Relaxed structures from a DFT study of Ni on Ga's site at the P core of the 90° Shockley partial in GaP (F-43m)

They can include metastable forms and reference structures, such as a clean host or a free molecule. Learned potentials proposed many of the starting structures, and made any amorphous part.

The defect in the dipole's cell (Ga287NiP288, net moment 1 μB), relaxed in r2SCAN:
576
Lattice="18.8726 -18.9398 0.0166 21.1277 18.9398 -0.0294 0 0 15.4207" pbc="T T T"
Ga 21.847 -15.376 0.011
P 15.078 -13.008 0.01
Ga 17.307 -12.219 0.01
P 10.561 -9.867 0.021
P 17.278 -9.853 0.008
Ga 19.508 -9.069 0.006
P 19.543 -6.705 0.006
P 26.154 -6.721 0.001
Ga 28.371 -5.963 0.018
Ga 8.265 -5.888 0.015
Ga 15.099 -5.902 0.002
Ga 21.772 -5.915 0.004
P 21.893 -3.551 0.001
P 28.417 -3.607 0.016
P 34.806 -3.619 0
P 8.176 -3.523 0.013
P 15.223 -3.539 -0.002
Ga 3.653 -2.761 0.011
Ga 17.495 -2.754 0.002
Ga 24.126 -2.756 -0.003
P 17.83 -0.403 0.002
Ga 1.05 0.4 0.01
P 27.161 2.686 -0.012
P 34.088 2.734 0.003
P 20.345 2.761 -0.002
P 13.81 2.892 -0.006
Ga 16.01 3.615 -0.001
Ga 22.594 3.556 -0.001
Ga 36.308 3.567 -0.017
P 22.692 5.918 0
P 16.073 5.958 0.007
Ga 18.282 6.728 -0.001
Ga 24.938 6.688 0.008
Ga 31.682 6.675 0.006
P 11.668 9.058 -0.008
P 18.294 9.081 0.003
P 24.961 9.059 0
Ga 13.873 9.834 0.028
Ga 27.199 9.849 0.011
Ga 20.506 9.869 -0.005
P 20.461 12.231 -0.01
P 27.166 12.223 -0.007
Ga 16.033 12.971 -0.003
Ga 22.677 13.017 -0.013
P 22.563 15.379 -0.023
Ga 18.104 16.159 -0.019
P 3.306 -0.403 0.058
Ga 7.586 0.405 0.056
P 29.456 5.806 0.051
P 13.838 12.181 0.072
Ga 30.602 -2.796 0.227
Ga 13.401 0.594 0.218
Ga 29.495 3.381 0.152
P 31.074 -0.448 0.745
Ga 11.148 0.595 1.314
P 33.205 -0.537 1.635
P 11.767 -3.433 1.794
P 10.556 2.839 1.829
P 16.327 -16.166 1.932
Ga 18.541 -15.369 1.937
P 18.43 -13.011 1.935
P 25.044 -12.98 1.915
Ga 13.918 -12.252 1.94
Ga 20.646 -12.224 1.934
P 13.913 -9.864 1.934
P 20.612 -9.865 1.931
P 27.219 -9.856 1.917
Ga 16.156 -9.067 1.938
Ga 22.825 -9.073 1.931
Ga 29.439 -9.128 1.93
P 29.424 -6.796 1.938
P 16.195 -6.694 1.941
P 22.851 -6.719 1.93
P 9.449 -6.64 1.938
Ga 18.442 -5.913 1.935
Ga 25.067 -5.947 1.928
Ga 11.707 -5.825 1.877
P 25.146 -3.596 1.923
P 4.822 -3.537 1.946
P 18.569 -3.547 1.939
Ga 33.688 -2.856 1.917
Ga 27.35 -2.835 1.941
Ga 14.116 -2.705 1.906
Ga 20.82 -2.749 1.926
P 27.882 -0.551 1.903
P 21.148 -0.396 1.907
Ga 16.828 0.409 1.948
Ga 23.422 0.396 1.859
Ga 37.743 0.414 1.892
P 23.716 2.75 1.912
P 4.075 2.764 1.921
P 17.045 2.769 1.927
Ga 32.826 3.432 1.936
Ga 26.014 3.491 1.922
Ga 6.242 3.615 1.89
Ga 19.266 3.561 1.927
Ga 12.721 3.681 1.903
P 32.809 5.839 1.92
P 19.364 5.922 1.927
P 26.071 5.874 1.925
P 12.766 6.005 1.926
Ga 8.369 6.748 1.876
Ga 14.981 6.731 1.934
Ga 21.588 6.714 1.926
P 28.342 9.045 1.936
P 14.981 9.074 1.95
P 21.615 9.078 1.924
Ga 17.185 9.858 1.931
Ga 23.844 9.864 1.924
P 17.14 12.212 1.929
P 23.81 12.233 1.918
Ga 19.339 13.009 1.918
Ga 26.04 13.034 1.922
P 19.223 15.368 1.905
Ga 21.418 16.169 1.902
P 21.105 18.531 1.901
Ga 9.441 -9.04 1.952
Ga 31.606 -6.005 2.032
Ga 7.053 -2.697 1.978
P 14.617 -0.383 1.979
Ga 4.439 0.409 1.976
Ga 28.332 6.644 1.965
P 6.731 -0.338 2.097
P 30.61 2.449 2.085
P 31.535 -3.662 2.161
Ni 29.878 0.315 2.373
P 11.318 -0.355 3.545
Ga 26.664 0.331 3.721
Ga 34.265 0.397 3.7
Ga 26.119 -9.104 3.85
P 12.812 -6.636 3.835
Ga 24.116 -2.769 3.845
Ga 10.743 -2.656 3.773
P 24.418 -0.42 3.807
P 36.579 -0.405 3.757
Ga 1.067 0.404 3.839
P 34.065 2.748 3.836
P 13.75 2.776 3.817
P 20.355 2.762 3.849
P 7.29 2.888 3.837
Ga 22.606 3.551 3.839
Ga 36.303 3.552 3.826
Ga 9.484 3.67 3.775
P 22.703 5.919 3.847
P 9.47 6.004 3.798
Ga 24.95 6.697 3.845
Ga 31.679 6.663 3.849
P 24.981 9.077 3.846
P 20.453 12.219 3.844
P 27.219 12.277 3.844
Ga 22.668 13.007 3.842
P 22.548 15.369 3.831
Ga 18.101 16.181 3.818
P 19.652 -16.174 3.863
Ga 21.854 -15.374 3.866
P 15.074 -13.022 3.862
P 21.748 -13.019 3.861
Ga 17.304 -12.228 3.862
Ga 23.95 -12.225 3.856
P 10.561 -9.875 3.872
P 17.279 -9.863 3.861
P 23.911 -9.874 3.857
Ga 19.508 -9.075 3.859
Ga 12.792 -9.032 3.854
P 26.12 -6.767 3.857
P 19.545 -6.712 3.858
Ga 28.34 -6.07 3.868
Ga 15.079 -5.876 3.866
Ga 21.771 -5.918 3.855
Ga 8.335 -5.787 3.871
P 28.327 -3.756 3.856
P 21.888 -3.558 3.853
P 34.808 -3.588 3.853
P 15.176 -3.503 3.875
P 8.353 -3.369 3.873
Ga 3.63 -2.771 3.863
Ga 17.47 -2.739 3.864
P 3.302 -0.41 3.862
P 17.821 -0.389 3.907
Ga 13.533 0.404 3.895
Ga 20.087 0.405 3.86
P 27.112 2.674 3.864
Ga 29.466 3.362 3.941
Ga 15.96 3.558 3.851
P 29.449 5.797 3.897
P 16.048 5.918 3.859
Ga 18.263 6.703 3.853
Ga 11.676 6.756 3.851
P 11.665 9.089 3.857
P 18.284 9.061 3.853
Ga 13.879 9.832 3.881
Ga 20.496 9.857 3.851
Ga 27.224 9.883 3.854
P 13.851 12.171 3.914
Ga 16.032 12.992 3.854
Ga 30.406 -2.792 4.077
Ga 7.715 0.584 4.082
P 29.812 -0.468 4.543
Ga 9.966 0.589 5.185
P 27.796 -0.613 5.546
P 33.4 -0.451 5.685
Ga 37.717 0.403 5.695
P 10.527 2.833 5.686
Ga 12.731 3.592 5.749
Ga 8.374 6.741 5.741
P 19.219 15.375 5.749
P 21.112 18.54 5.73
P 16.309 -16.174 5.786
Ga 18.53 -15.38 5.79
P 18.423 -13.018 5.792
P 25.044 -12.98 5.795
Ga 13.948 -12.215 5.788
Ga 20.64 -12.23 5.79
P 20.607 -9.869 5.789
P 27.223 -9.857 5.778
P 13.927 -9.841 5.779
Ga 16.168 -9.06 5.786
Ga 22.82 -9.077 5.783
Ga 29.437 -9.11 5.804
Ga 9.441 -9.043 5.797
P 29.428 -6.777 5.812
P 16.206 -6.693 5.781
P 22.843 -6.724 5.785
P 9.448 -6.644 5.797
Ga 25.059 -5.96 5.784
Ga 18.45 -5.912 5.784
Ga 11.704 -5.826 5.781
P 4.8 -3.561 5.782
P 18.577 -3.55 5.781
P 25.128 -3.612 5.784
P 11.756 -3.43 5.78
Ga 27.339 -2.912 5.768
Ga 20.826 -2.752 5.78
Ga 33.712 -2.81 5.779
Ga 7.021 -2.715 5.782
Ga 14.08 -2.683 5.824
P 21.158 -0.4 5.781
Ga 4.301 0.406 5.811
Ga 16.691 0.412 5.832
Ga 23.403 0.408 5.752
P 4.07 2.769 5.78
P 17.028 2.764 5.782
P 23.698 2.76 5.773
Ga 25.976 3.526 5.756
Ga 32.925 3.539 5.799
Ga 6.247 3.615 5.788
Ga 19.261 3.551 5.775
P 12.756 5.943 5.764
P 19.361 5.915 5.779
P 26.057 5.897 5.778
P 32.848 5.909 5.778
Ga 14.965 6.712 5.787
Ga 21.588 6.704 5.774
Ga 28.317 6.662 5.796
P 14.975 9.061 5.803
P 21.613 9.069 5.776
P 28.337 9.056 5.784
Ga 17.183 9.845 5.778
Ga 23.842 9.852 5.773
P 17.143 12.198 5.771
P 23.803 12.22 5.767
Ga 19.338 13.012 5.768
Ga 26.031 13.016 5.766
Ga 21.418 16.175 5.755
Ga 31.619 -5.999 5.851
P 31.571 -3.652 5.916
P 6.503 -0.39 5.856
P 14.39 -0.328 5.941
P 30.701 2.698 5.93
Ga 31.231 0.383 6.2
P 9.791 -0.379 7.397
Ga 10.404 -2.681 7.622
P 24.539 -0.408 7.637
Ga 26.851 0.376 7.574
Ga 34.519 0.376 7.563
Ga 9.495 3.637 7.629
P 19.647 -16.176 7.719
Ga 21.849 -15.376 7.722
P 15.075 -13.011 7.72
P 21.752 -13.014 7.718
Ga 17.306 -12.22 7.721
Ga 23.947 -12.189 7.712
P 10.56 -9.862 7.73
P 17.277 -9.854 7.718
P 23.923 -9.841 7.712
Ga 12.801 -9.054 7.71
Ga 19.507 -9.069 7.717
Ga 26.138 -9.069 7.704
P 12.84 -6.673 7.69
P 19.543 -6.704 7.717
P 26.157 -6.718 7.713
Ga 28.374 -5.96 7.734
Ga 8.265 -5.888 7.724
Ga 15.099 -5.902 7.712
Ga 21.772 -5.913 7.713
P 28.434 -3.599 7.731
P 34.819 -3.636 7.692
P 8.175 -3.523 7.723
P 15.223 -3.538 7.709
P 21.893 -3.549 7.712
Ga 3.652 -2.763 7.721
Ga 17.495 -2.754 7.712
Ga 24.125 -2.754 7.703
P 17.833 -0.403 7.712
P 36.731 -0.418 7.657
Ga 1.051 0.399 7.718
Ga 20.073 0.407 7.694
P 27.119 2.725 7.678
P 34.085 2.719 7.712
P 7.336 2.78 7.695
P 20.345 2.762 7.705
P 13.812 2.893 7.704
Ga 16.011 3.617 7.71
Ga 22.594 3.556 7.699
Ga 36.307 3.565 7.697
P 22.692 5.918 7.706
P 29.437 5.858 7.741
P 9.466 5.974 7.662
P 16.074 5.96 7.715
Ga 11.677 6.721 7.691
Ga 18.284 6.729 7.708
Ga 24.938 6.69 7.707
Ga 31.681 6.681 7.707
P 11.669 9.056 7.701
P 18.294 9.082 7.709
P 24.961 9.06 7.706
Ga 13.873 9.835 7.73
Ga 27.199 9.847 7.712
Ga 20.507 9.868 7.703
P 20.46 12.23 7.697
P 27.166 12.223 7.7
Ga 16.04 12.958 7.698
Ga 22.677 13.015 7.696
P 22.561 15.378 7.684
Ga 18.112 16.154 7.684
P 3.307 -0.405 7.767
Ga 7.585 0.404 7.767
Ga 29.426 3.467 7.79
P 13.839 12.183 7.765
Ga 30.652 -2.879 7.927
Ga 13.403 0.594 7.93
P 31.256 -0.593 8.451
Ga 11.15 0.594 9.022
P 33.322 -0.593 9.351
P 11.768 -3.431 9.505
P 10.557 2.838 9.539
P 16.328 -16.169 9.643
Ga 18.544 -15.37 9.648
P 18.431 -13.011 9.645
P 25.044 -12.981 9.625
Ga 13.914 -12.255 9.649
Ga 20.647 -12.222 9.644
P 13.91 -9.866 9.644
P 20.614 -9.862 9.642
P 27.219 -9.859 9.627
Ga 16.154 -9.069 9.648
Ga 22.827 -9.068 9.641
Ga 29.44 -9.136 9.64
P 29.43 -6.805 9.647
P 22.855 -6.711 9.64
P 9.449 -6.637 9.648
Ga 18.442 -5.913 9.646
Ga 25.072 -5.936 9.637
Ga 11.708 -5.823 9.587
P 25.163 -3.576 9.633
P 18.568 -3.547 9.65
Ga 33.743 -2.914 9.638
Ga 27.379 -2.823 9.648
Ga 14.118 -2.703 9.616
Ga 20.818 -2.748 9.636
P 27.698 -0.464 9.577
P 21.144 -0.394 9.62
Ga 23.412 0.403 9.571
Ga 37.751 0.412 9.599
P 4.075 2.763 9.632
P 17.048 2.77 9.638
P 23.706 2.756 9.623
Ga 32.839 3.431 9.639
Ga 25.992 3.514 9.63
Ga 6.242 3.614 9.601
Ga 19.27 3.561 9.638
Ga 12.722 3.68 9.613
P 32.796 5.837 9.628
P 19.366 5.923 9.637
P 26.062 5.889 9.636
P 12.767 6.004 9.636
Ga 8.369 6.745 9.586
Ga 14.982 6.733 9.643
Ga 21.592 6.712 9.637
P 21.616 9.077 9.635
P 28.337 9.06 9.646
Ga 17.187 9.854 9.64
Ga 23.846 9.861 9.635
P 17.141 12.207 9.637
P 23.81 12.231 9.628
Ga 19.341 13.006 9.628
Ga 26.04 13.03 9.633
P 19.225 15.365 9.613
Ga 21.42 16.166 9.611
P 21.11 18.529 9.611
Ga 9.441 -9.035 9.661
P 16.194 -6.695 9.651
Ga 31.624 -6.045 9.746
P 4.82 -3.54 9.657
Ga 7.052 -2.699 9.688
P 14.622 -0.381 9.69
Ga 4.437 0.407 9.687
Ga 16.833 0.41 9.659
Ga 28.317 6.668 9.672
P 14.98 9.077 9.657
P 6.729 -0.339 9.808
P 30.494 2.652 9.772
P 31.58 -3.712 9.875
Ga 29.854 0.361 10.078
P 11.319 -0.354 11.254
Ga 34.294 0.388 11.422
P 12.813 -6.634 11.545
Ga 10.744 -2.655 11.483
P 24.396 -0.41 11.536
P 36.595 -0.411 11.469
Ga 26.608 0.377 11.466
P 34.057 2.739 11.543
P 13.751 2.776 11.528
P 7.29 2.886 11.548
Ga 36.302 3.552 11.533
Ga 9.484 3.667 11.485
P 9.47 6.001 11.508
P 22.546 15.368 11.543
Ga 18.114 16.173 11.535
P 19.653 -16.176 11.574
Ga 21.854 -15.375 11.576
P 15.072 -13.023 11.572
P 21.747 -13.02 11.572
Ga 17.304 -12.229 11.571
Ga 23.949 -12.226 11.566
P 10.561 -9.868 11.583
P 17.279 -9.863 11.571
P 23.909 -9.876 11.567
Ga 19.508 -9.075 11.569
Ga 26.117 -9.11 11.559
Ga 12.793 -9.029 11.565
P 26.115 -6.772 11.565
P 19.546 -6.712 11.568
Ga 28.335 -6.087 11.572
Ga 15.08 -5.875 11.576
Ga 21.771 -5.916 11.566
Ga 8.335 -5.787 11.583
P 28.327 -3.77 11.56
P 21.889 -3.555 11.562
P 34.829 -3.613 11.586
P 15.177 -3.502 11.585
P 8.352 -3.369 11.583
Ga 3.629 -2.773 11.574
Ga 24.117 -2.767 11.557
Ga 17.47 -2.738 11.575
P 3.3 -0.411 11.574
P 17.826 -0.388 11.621
Ga 1.064 0.402 11.554
Ga 13.534 0.404 11.604
Ga 20.092 0.406 11.579
P 27.086 2.708 11.584
P 20.358 2.763 11.564
Ga 15.961 3.559 11.56
Ga 22.609 3.551 11.561
P 16.048 5.919 11.569
P 22.704 5.919 11.562
P 29.432 5.856 11.625
Ga 18.263 6.703 11.565
Ga 24.951 6.696 11.569
Ga 31.683 6.673 11.566
Ga 11.676 6.752 11.561
P 11.666 9.084 11.567
P 18.283 9.062 11.566
P 24.981 9.076 11.562
Ga 13.883 9.821 11.597
Ga 20.497 9.856 11.562
Ga 27.223 9.882 11.574
P 13.859 12.157 11.64
P 20.452 12.218 11.557
P 27.219 12.276 11.558
Ga 16.042 12.972 11.574
Ga 22.667 13.006 11.553
Ga 29.412 3.468 11.692
Ga 30.442 -2.915 11.805
Ga 7.715 0.582 11.793
P 29.876 -0.613 12.338
Ga 9.965 0.589 12.893
P 27.813 -0.614 13.228
P 33.411 -0.456 13.394
Ga 37.709 0.401 13.419
P 10.527 2.832 13.396
P 21.107 18.539 13.447
P 16.306 -16.175 13.493
Ga 18.529 -15.38 13.498
P 18.422 -13.019 13.501
P 25.044 -12.98 13.505
Ga 13.949 -12.214 13.5
Ga 20.64 -12.23 13.5
P 20.606 -9.869 13.499
P 27.222 -9.859 13.487
P 13.928 -9.84 13.489
Ga 16.168 -9.059 13.496
Ga 22.819 -9.078 13.493
Ga 29.437 -9.113 13.512
Ga 9.441 -9.044 13.513
P 29.429 -6.779 13.519
P 16.206 -6.693 13.492
P 22.843 -6.723 13.495
P 9.448 -6.644 13.508
Ga 25.059 -5.962 13.493
Ga 18.451 -5.912 13.495
Ga 11.704 -5.827 13.492
P 4.8 -3.561 13.494
P 25.127 -3.611 13.491
P 18.578 -3.55 13.491
P 11.756 -3.43 13.49
Ga 27.339 -2.92 13.472
Ga 20.827 -2.751 13.493
Ga 33.714 -2.817 13.496
Ga 7.021 -2.715 13.493
Ga 14.08 -2.683 13.534
P 21.165 -0.4 13.503
Ga 4.301 0.406 13.523
Ga 16.691 0.412 13.542
Ga 23.413 0.407 13.498
P 4.07 2.769 13.491
P 17.028 2.765 13.493
P 23.702 2.759 13.498
Ga 25.983 3.518 13.512
Ga 32.927 3.543 13.511
Ga 6.247 3.615 13.498
Ga 12.73 3.591 13.459
Ga 19.261 3.551 13.488
P 12.756 5.942 13.476
P 19.361 5.916 13.491
P 26.06 5.891 13.505
P 32.848 5.911 13.49
Ga 8.374 6.74 13.451
Ga 14.966 6.709 13.5
Ga 21.588 6.704 13.488
Ga 28.317 6.662 13.549
P 14.976 9.056 13.521
P 21.613 9.069 13.488
P 28.337 9.056 13.51
Ga 17.183 9.843 13.495
Ga 23.842 9.852 13.488
P 17.144 12.196 13.496
P 23.803 12.22 13.48
Ga 19.339 13.012 13.483
Ga 26.03 13.016 13.479
P 19.221 15.375 13.471
Ga 21.419 16.175 13.47
Ga 31.625 -6.012 13.582
P 6.502 -0.391 13.567
P 30.696 2.709 13.616
P 31.579 -3.668 13.677
P 14.389 -0.328 13.651
Ga 31.272 0.417 13.923
P 9.792 -0.379 15.107
Ga 10.404 -2.681 15.332
Ga 34.486 0.387 15.296
Ga 9.495 3.638 15.339
P 19.645 -16.176 15.429
P 21.751 -13.015 15.428
Ga 23.946 -12.19 15.421
P 23.921 -9.842 15.421
Ga 12.801 -9.056 15.422
Ga 26.137 -9.071 15.413
P 12.839 -6.674 15.4
P 24.584 -0.42 15.364
P 36.705 -0.415 15.379
Ga 26.946 0.323 15.366
Ga 20.07 0.406 15.409
P 7.336 2.781 15.406
P 9.465 5.975 15.373
Ga 11.676 6.722 15.402
